Calculated properties

crystal	space group	case	functional	remark	result
alpha-CaF2	-	V_Ca-F_i complex, charge -1, C3v symmetry, local vibrational mode: the only one, mainly a stretch of F-F	HSE06 at r2SCAN's lattice	the structure may be metastable in r2SCAN	harmonic frequency ω 1080 cm-1
gas-phase dissociative electron attachment e⁻ + ZrH(NHMe)3 → Zr(NHMe)3 + H⁻	-	-	CCSD(T)//ωB97X-D3(BJ)	not checked against measurements	thermochemical reaction threshold ΔE(0 K) 2.46 eV
initially clean Mo(100) with 5.1 S atoms added per nm²	-	recoil ejection of S from the surface, kick along the outward normal to the S atom, which has 5 S-Mo bonds to the surface and is outermost, 0.79 nm² cell at 0 K	r2SCAN molecular dynamics	this method missed its lab check on differences between elements' cohesive energies	recoil energy threshold 7.23 eV; recoil threshold energy normalised by the frozen-atom removal energy 1.05
interstitial F in amorphous In-Ga-Zn oxide (In:Ga:Zn = 1:3:6)	-	mean over 3 sites with 3 Zn around the defect's anion	HSE06	a learned potential made the glass; not checked against measurements; a lower hop is often missed; one hop doesn't show how mobile it is	minimum migration barrier for a single F hop in the -1 charge state 1.14 eV
polar orthorhombic (Pca21) Hf0.5Zr0.5O2 with Y on 12.5% of the cation sites and F on 6.25% of the anion sites	-	stress-free, one quasi-random Hf14Zr14Y4O60F4 cell, uniform polarization reversal through the tetragonal structure	LDA	not checked against measurements; the tetragonal structure is distorted	polarization switching barrier 35.6 meV per formula unit; total energy change on polarization reversal with the dopant configuration frozen 1.5 meV per formula unit; spontaneous polarization Ps (half the switched charge along c) 49.0 μC/cm2
monoclinic HfO2	-	V_O-H_i complex, on the O site with 4 Hf neighbours at a mean 2.20 Å, net spin 1 μB at charge 0 and 0 μB at charge -1, in a metastable form at charge 0	DD-r2SCAN	one charge is never the lowest (negative U); such values missed their lab check	vertical absorption energy for exciting an electron from the defect at charge -1 to the conduction band 2.90 eV
H interstitial in an amorphous In-Si mixed oxide (In:Si = 5:1 by moles of metal)	-	charge -1, with H bonded to In at 1.80 Å, In at 2.14 Å, and 2.31 Å from the nearest O	r2SCAN	a learned potential made the glass; this method's wavenumbers just missed their lab check	ω_max of H (harmonic) 1527 cm-1; H Bader charge -0.42 e
Si(CH3)3(OC(CH3)(CHC(CH3)(O)))* → acac* + Si(CH3)3* on Cu(111)	-	acac: acetylacetonate	rev-vdW-DF2	this method missed its lab check	barrier height from the adsorbed reactant to the transition state 1.54 eV; ETS relative to the gas-phase reactant 0.50 eV
Ga-Zn-O in the amorphous phase (Ga:Zn at. ratio 2:1)	-	O atom (neighbours Ga at 1.89 Å (which has 3 O), Ga at 1.89 Å (4 O), Zn at 1.95 Å (4 O); 3.06 Å from the defect) at an O vacancy (charge 0; the missing O was bonded to 3 Ga; nearest metals Ga at 1.3 Å, Ga at 1.8 Å, Ga at 2.9 Å, Zn at 3.4 Å and Ga at 3.5 Å)	HSE06 ΔSCF on r2SCAN geometries	not checked against measurements; a learned potential made the glass; includes a lasting rearrangement of the glass	EB(O 1s) − ⟨EB(O 1s, defect-free film)⟩ -0.49 eV
bilayer of GaSe-type In2SeTe (Se-In-In-Te from the bottom) midway between AbbA BaaB and AbbA CbbC stacking	-	sites lettered from the bottom, anions in capitals	r2SCAN+rVV10	not checked against measurements	energy difference from the AbbA BaaB stacking 19.45 meV per unit cell; interlayer spacing d (between the facing atomic planes) 3.397 Å; electrostatic potential jump from the vacuum below to the vacuum above 523.1 mV
diamond cubic Si	-	Ge_Si-Si_i complex, net spin 1 μB at charge +1 and 0 μB at charge 0, in a metastable form at charge 0	HISS	one charge is never the lowest (negative U); it has rearranged away from the named sites; the carrier changes its orbital on the way; one vibration describes it poorly; from an extrapolated curve; such barriers missed their lab check, and real ones can be far lower	classical hole trapping barrier from configuration-coordinate potential energy curves, defect charge 0 before capture 0.12 eV
interstitial oxygen in low-density amorphous InGaZnO4 (4.75 g/cm³)	-	at a site where it rests at charge 0 as a peroxide ion, with O bonded to Ga at 1.90 Å, In at 2.28 Å, and O bonded to Zn at 2.15 Å, In at 2.25 Å, In at 2.26 Å, Fermi level at the conduction band minimum, against ½O2	HSE06	a learned potential made the glass; not checked against measurements, and a related check on crystals missed; a single hole may be bound too weakly; one site in one model; includes a lasting rearrangement of the glass; a lower form of another sort isn't counted	E^f (q = -1) 0.10 eV
a-SiO2 with an areal fluorine density of 4.1×10¹⁴ cm⁻²	-	etch step (*O)SiF3 + Cl(g) → *O• + SiClF3(g) (Cl• breaking the last Si-O back bond, from the Si side; once the site has reacted with 2 HF), at a site where one Si atom starts bonded to F at 1.56, F at 1.57, F at 1.57, O at 1.60 Å, 1.45 nm² cell	HSE06-D3(BJ)//r2SCAN+rVV10 with a CCSD(T) cluster correction	this method missed its lab check on barriers; one patch of a glass that a learned potential made; one site of one small amorphous model; semilocal DFT tends to lower or remove radicals' barriers; the surface is metastable, as it has a lower form; without the halogen atom's spin-orbit coupling	ETS relative to the separated reactants 1.75 eV
4H-SiC	-	O_C-Ti_Si complex, 4H polytype, charge -1, spin 1/2, on the hexagonal site of C and the quasi-cubic site of Si, about Cs symmetry, nucleus: Ti with 1 O at 2.04 Å, 3 C at 2.07 to 2.30 Å and 1 Si at 2.61 Å, part of the defect and with the most spin	r2SCAN on HSE06 geometries	transition-metal guests' couplings missed their lab check; the orbital term is left out, and may be large; in a test radical the isotropic part was over 25% off the all-electron value	A_dip(⁴⁷Ti) (A∥ = A_iso + 2A_dip) 9.88 MHz
reaction Ni(EtCp)* → Ni* + (EtCp)* on Al-terminated Ni2Al3(10-11)	-	-	rev-vdW-DF2	this method puts whole depositions too far uphill	reaction energy at infinite separation of the adsorbed species 0.73 eV
(10-10) surface of β-Si3N4 bearing 4.5 NH2 and 4.5 NH per nm², after 0.8 NH2 per nm² were replaced by Cl	-	1.32 nm² cell	r2SCAN+rVV10	-	shift of the vacuum level from the unmodified surface, relative to the potential deep in the slab 0.33 eV
subsurface interstitial F under the Si-terminated C49-TiSi2(021) surface	-	axes a < c < b, 1.2 F atoms/nm², most stable site 2.37 to 4.73 Å deep	BEEF-vdW on rescaled rev-vdW-DF2 geometries	the same calculation in rev-vdW-DF2 missed its lab check on pure metals; the real surface would probably be partly covered by its own adatoms; metastable, as a structure with a displaced host atom lies lower	absorption energy E_abs of F referenced to HF(g) − 1/2 H2(g) (negative when exothermic) 2.97 eV; energy relative to the F adatom 4.21 eV
Ga-Zn-O in the amorphous phase (Ga:Zn at. ratio 5:1)	-	O atom (neighbours Ga at 1.89 Å (which has 4 O), Ga at 1.90 Å (4 O), Ga at 2.02 Å (5 O), Ga at 2.05 Å (5 O); 3.69 Å from the defect) at an O vacancy (charge +2; the missing O was bonded to 3 Ga; nearest metals Ga at 1.8 Å, Ga at 1.9 Å, Ga at 2.6 Å, Ga at 3.2 Å and Ga at 3.3 Å)	LAK with a full core hole on r2SCAN geometries	such values missed their lab check; a learned potential made the glass; includes a lasting rearrangement of the glass	O K-edge XANES onset shift (same atom, with defect minus without) 0.67 eV; O K-edge absorption centroid shift relative to the same atom without the defect -0.11 eV
AlNi	Pm-3m	randomly distributed substitutional Zr on Al sites, 2.8 per 100 lattice sites, or 6% of the Al sites, atoms at rest, averaged over directions	LDA + Kubo-Greenwood on PBEsol geometries	-	electrical resistivity in the T → 0 limit 25.7 μΩ-cm; specific residual resistivity of the defects ρ0/c 9.1 μΩ cm per % of sites
In-Zn-O in the amorphous phase (In:Zn at. ratio 5:1)	-	In atom (bonded to 6 O at 2.13 to 2.43 Å), defect-free, quenched sample 7	r2SCAN with semicore states	such values missed their lab check, which had only other elements; a learned potential made the glass	¹¹⁵In quadrupolar coupling constant C_Q 208 MHz
In-Ga-O in the amorphous phase (In:Ga at. ratio 1:5)	-	O atom (bonded to 3 Ga; to 2 Ga without the defect; 2.53 Å from the defect) at interstitial H (charge -1; as H on metal; nearest metals Ga at 1.5 Å, In at 2.5 Å, Ga at 2.8 Å, Ga at 2.9 Å and Ga at 3.2 Å)	LAK on r2SCAN geometries	such values missed their lab check; a learned potential made the glass; usually not the lowest form at this charge	¹⁷O C_Q 4.95 MHz
near-interface Si vacancy, HfO2/SiO2 on (001) Si0.75Ge0.25 strained to the Si lattice	-	7.3 Å into the Si0.75Ge0.25 from interface 4, the lower (001) face of Si0.75Ge0.25 against SiO2, at a site bonded to 1 Ge + 3 Si	HSE06	one site in one model; the carrier is trapped on other atoms nearby; this method missed its lab check	Fermi contact coupling of 73Ge at the atom carrying the most spin, charge state +1 -136.9 MHz
clean Ir(111)	-	band of the skeletal bend at CH bonded to two C and Pt (mixed with the skeletal bend at Pt bonded to eight C; bend of CH bonded to two C and Pt; one mode per cell) at the reacting site after the step Pt(MeCp)Me3 → C9H15Pt* + H* (Pt(MeCp)Me3 dissociates at a C-H bond of the ring's methyl), 1.0 nm² cell	PBEsol	such values missed their lab check in r2SCAN+rVV10; the product may have lower forms	harmonic frequency ω 786 cm-1
ZnMgO2	Pmc21	K_Mg center, an ordered alloy	r2SCAN	-	shortest K–O bond length, q = 0 2.38 Å; Δr(K) from the lattice site, q = 0 0.20 Å; shortest K–O bond length, q = -1 2.42 Å; Δr(K) from the lattice site, q = -1 0.18 Å
product complex (PC) for the ligand exchange Hf(CH3)3F(g) + Al(CH3)3(g) → Hf(CH3)4(g) + Al(CH3)2F(g)	-	singlet	r2SCAN-D4//ωB97X-D3(BJ)	not checked against measurements	enthalpy relative to the separated reactants at 298 K -79.7 kJ mol⁻¹
metal-ferroelectric-metal stack of (001)-oriented P4mm KNbO3 and Rh(001) electrodes at zero bias	-	16 cation planes thick, ending in NbO2 below and KO above, fcc Rh strained to fit the film, abrupt single-domain model, polarized toward the top interface, reached by spontaneous reversal from the opposite polarity	RPBE on r2SCAN+rVV10 geometries	the same calculation in HSE06 missed its lab check; a band edge is near the Fermi level in r2SCAN+rVV10, so carriers may spill into the film	electron barrier height for polarization directed away from the interface 0.12 eV; Φn (P pointing toward the interface) -0.01 eV; Schottky barrier for holes ΦBp (P away from the contact) 1.53 eV; hole Schottky barrier height with polarization pointing toward the interface 1.65 eV
SiON wet-etch step in which H3PO4 and H3O⁺ jointly cleave the Si-N bond of the model cluster Si(OSiH3)(NH2)2-NHSiH3 in water	-	3 further explicit waters, etchant at 1 mol/L, its parts already together, associative path	ωB97M-V/C-PCM//B3LYP-D4	this method missed its lab check; probably overstates the barrier, as another protonated group would leave first; ωB97M-V's Si-N barriers are far below those from measured etch rates	Gibbs energy of activation at 25 °C taken as the largest increase from the reactants or any preceding minimum 46.7 kJ mol⁻¹; log10(k_Eyring/s⁻¹) per bond at 25 °C with 1 mol/L pre-associated etchant 4.6
rock-salt ZnO with 12.5% Sc substitution and 6.25% compensating cation vacancies (both per cation site)	-	stress-free, one quasi-random Zn39Sc6O48 cell	r2SCAN	-	cell length a 4.291 Å
amorphous In-Ga-Zn oxide (In:Ga:Zn = 1:4:1)	-	O atom (bonded to 2 Ga and 2 Zn at 1.87 to 2.23 Å), defect-free, quenched sample 6	LAK on r2SCAN geometries	such values missed their lab check; a learned potential made the glass	¹⁷O C_Q 3.86 MHz
HfC	Fm-3m	Ru migration by the vacancy mechanism, on C's site, paired with a vacancy of C	r2SCAN	-	QB(Ru, TS) from Bader charge analysis -1.03 e; local magnetic moment on Ru in the transition state 0 Bohr magnetons; relaxation volume ΔV_rel at the transition state 20.9 Å^3; closest Ru-C contact in the saddle-point configuration 2.00 Å; closest Ru-Hf contact in the saddle-point configuration 2.44 Å
wurtzite AlN with 25% Ca and 25% Ge on the cation sublattice	-	stress-free, one quasi-random Al24Ca12Ge12N48 cell, uniform polarization reversal through the layered hexagonal structure	r2SCAN+rVV10	-	V‡ per cation site 23.04 Å^3; axial ratio c/a at the transition state 1.285; calculated electronic band gap (at the transition state) 1.21 eV
cubic BN	-	Si_B-V_N complex, charge +1, spin 1/2, about Cs symmetry, nucleus: N with 3 B at 1.55 to 1.58 Å and 1 Si at 1.81 Å, 2.97 Å from the atom with the most spin, mean of 2 alike	r2SCAN on HSE06 geometries	-	CQ(¹⁴N) -0.84 MHz; spin-up minus spin-down electron count in the atom's Voronoi cell 0.023 electrons